[HSE06 on r2SCAN geometries] InGaZnO₄ in a low-density amorphous state at 5.53 g/cm³, O atom (bonded to 1 In and 2 Ga; 3.46 Å from the defect) at an O vacancy (charge 0; the missing O was bonded to 2 In and 1 Ga; nearest metals In at 1.9 Å, In at 2.0 Å, Ga at 2.9 Å, Zn at 3.9 Å and Zn at 4.0 Å) (remark: such values missed their lab check; a learned potential made the glass): ¹⁷O quadrupolar coupling constant C_Q = 4.43 MHz